PBEsol predicts that Hf3Zr3Ir4Cu2 [C2/m] (remark: doubtful: it relaxed to a cell whose proportions differ from the given one's by over 8%) has an energy of formation of -0.64 eV per atom.